Calculated properties

| Crystal | Symmetry | Method | per-atom electron population of the occupied Hf(5d) states | Occupied Hf 5d band centre relative to E$_F$ [eV] | per-atom electron population of the occupied Ga(4s) states | Occupied Ga 4s band centre relative to E$_F$ [eV] | per-atom electron population of the occupied Ga(4p) states | Occupied Ga 4p band centre relative to E$_F$ [eV] |
|---|---|---|---|---|---|---|---|---|
| Hf$_2$Ga | I4/mcm | DFT-r2SCAN | 3.0 | -1.24 | 1.0 | -6.61 | 2.5 | -2.43 |